Computed values

## amorphous-phase Ga2O3, O atom (bonded to 3 Ga; 3.43 Å from the defect) at an O vacancy (charge 0; the missing O was bonded to 3 Ga; nearest metals Ga at 1.5 Å, Ga at 1.7 Å, Ga at 2.0 Å, Ga at 2.8 Å and Ga at 3.1 Å)
LAK on r²SCAN geometries results
remark: such values missed their lab check; a learned potential made the glass
electric quadrupole coupling constant C_Q of the O-17 nucleus: 5.91 MHz

## H-terminated Si(111) (one H per surface Si atom), etch step (*Si)3Si• + SF4(g) → (*Si)3SiF + SF3(g) (the dangling bond taking F from SF4), simulation box with 1.15 nm² in-plane area
HSE06-D3(BJ)//r²SCAN+rVV10 results
remark: not checked against measurements; a structure isn't fully relaxed; its electronic state is in doubt
E_des of the gaseous product: 0.23 eV

## gas-phase reaction Y(C5Me5)3 → Y(C5Me5)2 + C5Me5
r²SCAN-D4//PBE0-D3(BJ) results
remark: not checked against measurements
DH_298 (bond dissociation enthalpy): 197.4 kJ mol⁻¹

## Pb2Y in Cmcm, DFT-r2SCAN optimised structure, c_0 < a_0 < b_0
r²SCAN + SOC + Boltzmann transport with a constant mean free path results
remark: not checked against measurements
orbital magnetoresistance with the field perpendicular to the current (three-axis average, field × mean free path = 100 T nm): 2.0 %
orbital magnetoresistance with the field perpendicular to the current (three-axis average, field × mean free path = 1000 T nm): 52 %
relative resistivity change from orbital motion in a longitudinal magnetic field, averaged over three axes at Bℓ = 100 T nm: 1.0 %
relative resistivity change from orbital motion in a longitudinal magnetic field, averaged over three axes at Bℓ = 1000 T nm: 23 %

## 4H-SiC in P63mc, In on C's site, 4H polytype, hexagonal (h) C site, charge -1, no free-carrier scattering, averaged over directions
PBEsol (partly with r²SCAN force constants) + T-matrix and Boltzmann transport results
remark: the same calculation in r2SCAN missed its lab check on dopants that give free carriers; the defect's scattering is probably a little low; from a small supercell, whose images affect the defect strongly
lattice thermal conductivity at 300 K for a defect concentration of 1 × 10¹⁷ cm⁻³: 420 W/m·K
k_L (300 K, defect conc. 1e18 cm⁻³): 391 W/m·K
phononic thermal conductivity at 300 K with 1 × 10¹⁹ defects per cubic centimetre: 294 W/m·K
lattice contribution to the thermal conductivity at 300 K with 1 × 10²⁰ defects per cm³: 131 W/m·K

## amorphous form of AlF3, reaction Al* + 3 F* + HCl(g) → Al vacancy + AlF2Cl(g) + HF(g) at a top Al atom (originally bonded to 5 F), periodic surface cell, 1.39 nm² in area
ωB97M-V//r²SCAN+rVV10 results
remark: r2SCAN+rVV10 missed its lab check on which materials etch; one site of one small amorphous model
ΔE_overall per atom removed: 4.41 eV

## β-Si3N4(0001) with 6.0 OH and 6.0 NH per nm², etch step (*N)2(*NH)Si(OH) + H2O(g) → (*N)(*NH)Si(OH)2 + *NH (H2O breaking the Si-N back bond (to *N)), 1.50 nm² cell
r²SCAN+rVV10 results
remark: one edge is a state of the slab's back; the surface is metastable, as it has a lower form
theoretical HOMO–LUMO gap of the thin slab before the step, including surface states: 4.63 eV
theoretical thin-slab band gap including surface states with the products adsorbed: 4.65 eV

## rutile TiO2, (110) film clamped to the lattice of RhO2, space group Cmm2, the ideal rutile cell's axes a ≤ b
DFT-LDA results
remark: the same calculation in PBEsol on the r2SCAN+rVV10 structure missed its lab check
ε_∞ along a: 7.65
high-frequency dielectric constant along b: 7.65
clamped-ion dielectric constant in the c direction: 8.22

## the gas-phase dissociation c-C4H2F4 → C4HF4 (SMILES FC1(F)[C]=CC1(F)F) + H, parent molecule: 3,3,4,4-tetrafluorocyclobutene
r²SCAN-D4//ωB97X-D3(BJ) results
remark: not checked against measurements
bond dissociation energy (BDE) at 0 K: 4.75 eV

## InCuPt2 in P4/mmm, single-crystalline, specularity parameter p = 0, average over crystal orientations
r²SCAN + a Boltzmann size-effect model results
remark: not checked against measurements; its bulk resistivity comes from a calculation that missed its lab check
square-wire resistivity at 295 K and 5 nm linewidth: 39.4 micro-ohm cm
square-wire resistivity at 295 K and 10 nm linewidth: 23.6 micro-ohm cm
square-wire resistivity at 295 K and 20 nm linewidth: 15.5 micro-ohm cm
square-wire resistivity at 295 K and 50 nm linewidth: 10.6 micro-ohm cm

## reaction TaO(NH2)3(g) + e⁻ → TaO(NH2)2⁺(g) + NH2⁻(g) + e⁻
ωB97M-V//ωB97X-D3(BJ) results
remark: not checked against measurements
thermodynamic threshold energy at 0 K: 10.92 eV

## gas-phase reaction Ru(chd)(CO)2 + B(OH)(OSiH3)2 → RuH(OB(OSiH3)2)(chd)(CO)2, second reactant: a molecular model of boron's hydroxyl; surface modeled: silica; chd: 1,3-cyclohexadiene
ωB97X-D3(BJ) results
remark: a species has a lower, rearranged form; the path may end in a higher isomer of the product
reaction entropy ΔS_r (298 K, 1 bar): -203.1 J/(mol K)
zero-point energy difference (products minus reactants): -2.1 kJ mol⁻¹

## Al/Ta co-substituted Hf0.5Zr0.5O2 (monoclinic, P21/c) with cation fractions of 12.5% and 12.5%, respectively, fully relaxed Hf12Zr12Al4Ta4O64 supercell, one special quasi-random structure
DFT (PBEsol) results
remark: not checked against measurements
min(a_pc, b_pc, c_pc): 5.050 Å
intermediate pseudo-cubic cell parameter: 5.087 Å
longest pseudocubic lattice parameter: 5.273 Å

## surface reaction CH3NHCH_ads → CH3NHC_ads + H_ads on single-crystal Co(0001)
RPBE//rev-vdW-DF2 results
barrier height from the adsorbed reactant to the transition state: 0.03 eV

## Ni–Cd pair (neutral atoms, isolated), lowest state found, E(AB) − E(A) − E(B)
scalar-relativistic LDA results
remark: not checked against measurements
interatomic potential at 1.3 Å: 36.20 eV
interatomic potential at 1.4 Å: 22.27 eV
interatomic potential at 1.5 Å: 13.40 eV
interatomic potential at 1.6 Å: 7.755 eV
interatomic potential at 1.8 Å: 1.939 eV
interatomic potential at 2 Å: 0.121 eV

## molybdenite (molybdenum disulfide) in P6_3/mmc, gallium dopant on a molybdenum site
r²SCAN+rVV10 with HSE06 band edges results
remark: a charge may not be stable; a lower state may be missing; this method missed its lab check
minimum stable charge q_min: -3 e